## As3CuLa2Pt4 (No. 115)
r2SCAN results
interband ε2 (3 eV): 13
interband ε2 (5 eV): 8.2

## AuMgNi4 (No. 216)
r2SCAN results
field gradient Vzz (Mg): 0.00 ×10²¹ V/m²
field gradient Vzz (Ni): 1.13 ×10²¹ V/m²
field gradient's asymmetry (Ni): 0.00
quadrupole coupling size (Ni): 4.43 MHz
highest NQR line (Ni): 2.22 MHz
field gradient Vzz (Au): 0.00 ×10²¹ V/m²

## AlCaPd (No. 74)
r2SCAN results
states at the Fermi level: 0.40 per eV per atom

## NbWPd6 (Pmm2)
r2SCAN results
states at the Fermi level per eV per atom of its element (Nb 4d): 0.82
states at the Fermi level per eV per atom of its element (W 5d): 1.43
states at the Fermi level per eV per atom of its element (Pd 4d): 0.27

## NSeSn (No. 14)
r²SCAN+rVV10 results
nearest neighbours (N–N): 1.10 Å
nearest neighbours (Sn–Se): 2.68 Å

## BrFPd (No. 166)
r²SCAN+rVV10 results
volume: 21 Å³ per atom

## RhRuTa2 (No. 12)
r2SCAN results
resistivity times mean free path along worst axis: 26.3 ×10⁻¹⁶ Ω m²

## Rb4ClF3 (Cmmm)
r²SCAN+rVV10 results
electron density of states mass: 0.47 m_e
effective density of conduction states at 300 K: 8e+18 per cm³
distance to the next conduction band: 1.21 eV
hole mass: 4.1 m_e
hole density of states mass: 7.3 m_e
effective density of valence states at 300 K: 4.9e+20 per cm³

## orthorhombic cesium tetraiodocadmate
r²SCAN+rVV10 results
energy of formation: -1.3 eV per atom

## Ni5Pt4Ru (No. 123)
r2SCAN results
electrons per atom (filled shells, Ni 3d): 8.7
band centre from the Fermi level (filled shells, Ni 3d): -2.03 eV
electrons per atom (filled shells, Ru 4d): 7.2
band centre from the Fermi level (filled shells, Ru 4d): -3.18 eV
electrons per atom (filled shells, Pt 5d): 9.0
band centre from the Fermi level (filled shells, Pt 5d): -3.76 eV

## AlLa2Pt6 (No. 164)
r2SCAN results
remark: metallic, and in good metals electrons carry most of the heat
bulk over shear modulus: 3.23
longitudinal sound speed: 3.87 km/s
transverse sound speed: 1.81 km/s
mean sound speed: 2.04 km/s
Debye temperature: 228 K
minimum lattice thermal conductivity: 0.59 W/(m K)

## cadmium metaphosphate (CdP2O6) (No. 15)
r²SCAN shifted to the HSE06 gap results
onset of direct absorption at 1 per μm: 6.93 eV
calculated onset above band gap: 0.79 eV
onset of direct absorption at 10 per μm: 7.78 eV
direct absorption at 589 nm: 0.00 per μm
efficiency of an ideal solar cell 0.5 μm thick by direct absorption: 0.0 %

## CrCs2H6Li (No. 164)
r2SCAN results
largest spin moment within a sphere: 2.15 μB

## Al8LaSr3 (No. 156)
r2SCAN results
reflectance (450 nm): 58 %
reflectance (550 nm): 58 %
reflectance (633 nm): 59 %
reflectance (650 nm): 60 %

## Co8FeHf3 (No. 160)
r2SCAN results
bulk modulus: 185 GPa

## BaIr2Si2 (No. 14)
r2SCAN results
plasma frequency: 2.34 eV
rms Fermi velocity: 3.76 ×10⁵ m/s
resistivity times mean free path: 35.7 ×10⁻¹⁶ Ω m²
lowest plasma frequency: 1.53 eV
highest plasma frequency: 3.15 eV
resistivity times mean free path along best axis: 20.4 ×10⁻¹⁶ Ω m²

## CuP2Pd7 (No. 139)
r2SCAN results
permittivity at 633 nm (ε1): -2.9
permittivity at 633 nm (ε2): 15

## FeB-type manganese monoboride
r2SCAN results
states at the Fermi level: 0.19 per eV per atom

## AuBa2PdSr6 (No. 225)
r2SCAN results
remark: metallic, and in good metals electrons carry most of the heat
bulk over shear modulus: 1.74
longitudinal sound speed: 2.94 km/s
transverse sound speed: 1.68 km/s
mean sound speed: 1.87 km/s
Debye temperature: 153 K
minimum lattice thermal conductivity: 0.27 W/(m K)

## MgZn2Zr6 (No. 12)
r2SCAN results
reflectance (450 nm): 56 %
reflectance (550 nm): 57 %
reflectance (633 nm): 57 %
reflectance (650 nm): 56 %

## AlGa6Sc (No. 123)
r2SCAN results
electrons per atom (filled shells, Sc 3d): 2.0
band centre from the Fermi level (filled shells, Sc 3d): -2.01 eV
electrons per atom (filled shells, Ga 4s): 1.1
band centre from the Fermi level (filled shells, Ga 4s): -5.78 eV
electrons per atom (filled shells, Ga 4p): 2.0
band centre from the Fermi level (filled shells, Ga 4p): -4.05 eV

## Br6CaCsTm (No. 149)
r²SCAN+rVV10 results
mean Bader basin volume (Cs): 40.2 Å³
mean Bader basin volume (Ca): 13.7 Å³
mean Bader basin volume (Tm): 14.7 Å³
mean Bader basin volume (Br): 42.8 Å³

## BaCa2IrO5 (No. 71)
r2SCAN results
mean Bader charge (Ba): 1.55 e
mean Bader charge (Ca): 1.56 e
mean Bader charge (Ir): 1.71 e
mean Bader charge (O): -1.28 e

## As2RhSc6 (No. 189)
r2SCAN results
site moments (Rh): 0.15 μB

## Hf2S6Ti (No. 12)
r²SCAN+rVV10 results
electron mass within layers: 0.67 m_e
electron density of states mass: 2.3 m_e
effective density of conduction states at 300 K: 8.6e+19 per cm³
distance to the next conduction band: 0.43 eV
hole mass: 0.72 m_e
hole mass within layers: 2.3 m_e

## Ba2InIrO6 (No. 225)
r2SCAN results
field gradient Vzz (Ba): 0.00 ×10²¹ V/m²
field gradient Vzz (In): 0.00 ×10²¹ V/m²
field gradient Vzz (Ir): 0.00 ×10²¹ V/m²
field gradient Vzz (O): 11.2 ×10²¹ V/m²
field gradient's asymmetry (O): 0.00
quadrupole coupling size (O): 6.92 MHz

## AuBaScSeTe2 (No. 63)
r²SCAN+rVV10 results
energy of formation: -1.4 eV per atom

## B2InLi3O6 (No. 14)
HSE06 results
calculated band gap: 5.5 eV

## LaMn3O12Ti4 (No. 204)
r²SCAN+U results
magnetisation: 0.85 T
spin polarisation at Fermi level: 99 %

## IrMn4Mo (No. 216)
r2SCAN results
sizes of spin moments (with spin-orbit coupling, Mn): 2.37 μB

## I12MnTb7 (No. 148)
r²SCAN+rVV10 results
elastic constant (C15): -1.0 GPa

## SrMgPt2Ge2 (P-3m1)
r2SCAN results
shear modulus: 37.5 GPa
Young's modulus: 98.8 GPa
Poisson ratio: 0.32
density: 8.93 g/cm³
hydrostatic bulk modulus: 85.9 GPa
universal anisotropy index: 0.78